According to AM05, monoclinic Cr2W5 (C2/m) has a N(E) within ~0.2 eV of E_F of 0.537 states/eV per atom.

According to r²SCAN, orthorhombic InAu2Sb3 (Imm2) has a N(E) within ~0.2 eV of E_F of 0.430 states/eV per atom.

At the PBEsol level, tetragonal MnPt4Co5 (P4/m) (remark: doubtful) shows a N(E) within ~0.2 eV of E_F of 1.287 states/eV per atom and a maximum local spin moment of 3.022 μ_B.

At the r²SCAN level, monoclinic Sc2Zr2Se3S3 (Pm) (remark: doubtful) shows a N(E) within ~0.2 eV of E_F of 0.266 states/eV per atom.

According to WC, NbAg3 (P4/nmm) (-1.5% uniaxial strain along [001]) has a N(E) within ~0.2 eV of E_F of 0.457 states/eV per atom.

According to optB86b-vdW, Na2FeH4 (I4/mmm) has a N(E) within ~0.2 eV of E_F of 0.501 states/eV per atom and a spin polarization P close to the Fermi level of -80.80 %.

According to PBEsol, Ni2In5 (C2/m) has a N(E) within ~0.2 eV of E_F of 0.501 states/eV per atom.

According to PBEsol, tetragonal Zn4Cu3 (I4/mmm) (-3% uniaxial strain along [110]) has a N(E) within ~0.2 eV of E_F of 0.237 states/eV per atom and a σ (uniaxial, tension positive) of -1.910 GPa.